[PBEsol] tetragonal NbRhPtPd (No. 119): elastic constant C33 = 384.4 GPa, elastic constant C44 = 147.9 GPa, Poisson's ratio (Voigt–Reuss–Hill average) = 0.308
[PBEsol] rhombohedral AcGaF6 (No. 166): elastic constant C33 = 224.0 GPa, elastic constant C44 = 32.28 GPa, Poisson's ratio (Voigt–Reuss–Hill average) = 0.331, longitudinal sound velocity v_l (polycrystalline) = 4.928 km/s, transverse elastic wave velocity in the polycrystal = 2.478 km/s, θ_D from elastic constants = 355.0 K
[PBEsol] trigonal TlHgInCl6 (No. 149): elastic constant C33 = 17.35 GPa, elastic constant C44 = 7.84 GPa, Poisson's ratio (Voigt–Reuss–Hill average) = 0.364, longitudinal sound velocity v_l (polycrystalline) = 2.458 km/s, transverse elastic wave velocity in the polycrystal = 1.135 km/s, θ_D from elastic constants = 122.7 K
[PBEsol] tetragonal LaPdGeP (No. 129): elastic constant C33 = 161.2 GPa, elastic constant C44 = 30.87 GPa, Poisson's ratio (Voigt–Reuss–Hill average) = 0.316, longitudinal sound velocity v_l (polycrystalline) = 4.465 km/s, transverse elastic wave velocity in the polycrystal = 2.318 km/s, θ_D from elastic constants = 281.4 K